{"compound": "Br adsorbed on clean Si(111)-2×2 (adatom and rest-atom structure), 7.8 atoms/nm²", "system": "removal of one surface atom as SiBr2(g), cell area 1.53 nm²", "method": "HSE06//r²SCAN+rVV10", "remark": "not checked against measurements; a rebuilt layer, which a real surface needn't reach; an upper bound", "removal energy (at the easiest site found, with any ligands taken from the surface) [eV]": 3.25}
{"compound": "Cl-terminated Ge(111) (one Cl per top Ge atom) with 1.6 Cl per nm² additionally adsorbed", "system": "removal of one surface atom as GeCl4(g), cell area 1.25 nm²", "method": "RPBE//r²SCAN+rVV10", "remark": "not checked against measurements; a rebuilt layer, which a real surface needn't reach; an upper bound", "removal energy (at the easiest site found, with any ligands taken from the surface) [eV]": -0.66}
{"compound": "4H-SiC(0001) (top Si atoms each bonded to one H) after replacing 12.2 H/nm² with Br", "system": "removal of one surface atom as SiBr4(g), cell area 0.98 nm²", "method": "HSE06//r²SCAN+rVV10", "remark": "not checked against measurements; a rebuilt layer, which a real surface needn't reach; an upper bound; on the hexagonally stacked one of this polytype's two terraces", "removal energy (at the easiest site found, with any ligands taken from the surface) [eV]": -0.91}
{"compound": "initially bare Si0.5Ge0.5(100), with buckled dimers (p(2×2)), after adsorbing 6.5 O per nm²", "system": "removal of one surface atom as SiO(g), 1.23 nm² cell", "method": "RPBE//r²SCAN+rVV10", "remark": "not checked against measurements; a rebuilt layer, which a real surface needn't reach; an upper bound; one random arrangement of the alloy", "removal energy (at the easiest site found, with any ligands taken from the surface) [eV]": 2.35}
{"compound": "Ir(111)-(2×2)-O (0.25 ML O in fcc hollows) with 23.6 F per nm² adsorbed", "system": "removal of one surface atom as IrF3(g), cell area 1.02 nm²", "method": "rev-vdW-DF2//r²SCAN+rVV10", "remark": "not checked against measurements; a rebuilt layer, which a real surface needn't reach; an upper bound", "removal energy (at the easiest site found, with any ligands taken from the surface) [eV]": 3.76}
{"compound": "clean SrO-terminated tetragonal SrTiO3(001) surface after substitution of 9.9 O nm⁻² by 2 F each", "system": "removal of one surface atom as SrF2(g), cell area 1.21 nm²", "method": "RPBE//r²SCAN+rVV10", "remark": "not checked against measurements; a rebuilt layer, which a real surface needn't reach; an upper bound", "removal energy (at the easiest site found, with any ligands taken from the surface) [eV]": 4.83}
{"compound": "diamond(100)-(2×1), with one H on each dimer atom, after replacing 11.9 H per nm² by F", "system": "removal of one surface atom as CF2(g), cell area 1.01 nm²", "method": "r²SCAN+rVV10", "remark": "not checked against measurements; an upper bound", "removal energy (at the easiest site found, with any ligands taken from the surface) [eV]": 7.93}
{"compound": "initially bare Rh(111), after adsorbing 24.1 O per nm²", "system": "removal of one surface atom as Rh(g), 0.75 nm² cell", "method": "RPBE//r²SCAN+rVV10", "remark": "not checked against measurements; a rebuilt layer, which a real surface needn't reach; an upper bound; r2SCAN+rVV10's magnetism here may be an artefact", "removal energy (at the easiest site found, with any ligands taken from the surface) [eV]": 5.00}
{"compound": "GaN(0001), with three F for every four top Ga atoms, after adsorbing 1.9 HF per nm²", "system": "removal of one surface atom as GaF3(g), 1.05 nm² cell", "method": "r²SCAN+rVV10", "remark": "not checked against measurements; a rebuilt layer, which a real surface needn't reach; an upper bound; the polar slab has an unscreened field", "removal energy (at the easiest site found, with any ligands taken from the surface) [eV]": 5.15}